HfAl2O5 (amorphous), reaction Al-O + HF → Al-F + H-O of one molecule with one Al-O bond, for one representative 1.84 Å Al–O bond, attacked Al coordinated by 6 O, leaving O by 3 Al, at 98° and 105° to the breaking bond
functional: r²SCAN+rVV10
remark: a learned potential made the glass; other bonds change too; the molecule splits at another bond first; the attacked bond doesn't fully break
zero-point correction to the reaction energy (from the free gas and the empty glass): 0.13 eV

clean Si(001)-2×1, reaction SiHCl(g) → SiHCl* (addition to dangling bonds; the Si atom bridges the two sites) at neighbouring atoms of two dimers in one row (bare Si and bare Si), 2.36 nm² cell
functional: r²SCAN+rVV10
remark: a state with two lone dangling bonds may have a lower, spin-polarized form
zero-point correction to the reaction energy (from the separated reactants to the product): 0.11 eV